Calculated properties

Compound, Space group, System, Method, d_min(Ti-Cu) [Å], off-center displacement of Ti [Å]
Cu, No. 225, "pair of substitutional Mn and Ti atoms on the Cu sublattice, supercell size 108 sites, actual separation 2.67 Å, lattice-site separation 2.53 Å, 4 shared neighboring host atoms, ↑↓ spin configuration", r2SCAN, 2.53, 0.06